DFT results

Be2MgO5Zn2 (Cm, No. 8), +3% biaxial strain in the (001) plane, other dimensions held
functional: CHGNet 0.3.0 (machine-learned potential)
elastic strain energy: 16.26 meV atom⁻¹
average in-plane stress (tensile positive): 8.185 GPa

Sb2Sc2SeTe5 (Pm, No. 6)
functional: PBE
volume per atom: 31.7 Å^3/atom

FeMnPt6 (P4/mmm, No. 123)
functional: r2SCAN
lattice parameter a: 3.896 Å
lattice constant c: 7.830 Å
mass density: 17.90 g/cm³
mean nearest-neighbour distance: 2.744 Å
minimum first-shell coordination distance d_min of Pt: 2.740 Å
longest Pt–X distance (X = first-shell neighbor): 2.783 Å

CsLaS2 (R-3m, No. 166), +3% biaxial strain in the (0001) plane
functional: PET-OMAD-S (machine-learned potential)
lowest q = 0 optical phonon frequency ν_opt (minus sign if imaginary): 54.66 cm⁻¹

Bi6In5Tl (P-4m2, No. 115)
functional: PBE+D3(BJ)
remark: doubtful: it includes the strain energy of another functional's geometry
ΔEf: -0.01 eV atom⁻¹

CdS4Sn3 (P4mm, No. 99)
functional: rev-vdW-DF2
volume per atom: 24.8 Å^3/atom

Bi3In4Sb (Pmma, No. 51), +4.5% shear strain between [100] and [001]
functional: PBE
remark: doubtful
elastic strain energy: 3.274 meV atom⁻¹

Cr2OSe (R-3m, No. 166)
functional: PBEsol
density of electronic states g(E) within roughly 0.2 eV on either side of the Fermi level: 0.645 states/eV per atom
average band velocity magnitude at EF: 3.008 10⁵ m/s
spin polarization near EF: 59.13 %
largest on-site spin moment: 3.121 μ_B

NaCuS (P4/nmm), +1% biaxial strain in the (001) plane
functional: LDA
lowest q = 0 optical phonon frequency ν_opt (minus sign if imaginary): 81.23 cm⁻¹

SSeZn2 (R3m, No. 160), -1.2% uniaxial strain along [0001]
functional: PBEsol
remark: without LO-TO splitting
highest-frequency Γ mode without LO–TO splitting: 307 cm⁻¹

Cd4S2SeTe (P3m1, No. 156)
functional: r2SCAN
remark: doubtful: it includes the strain energy of another functional's geometry
ΔEf: -0.70 eV atom⁻¹

Co2GeNi2Si3 (Pm, No. 6), -4.5% biaxial strain in the (100) plane, other dimensions held
functional: PBEsol
density of electronic states g(E) within roughly 0.2 eV on either side of the Fermi level: 0.314 states/eV per atom
elastic strain energy: 68.92 meV atom⁻¹
average in-plane stress (tensile positive): -22.80 GPa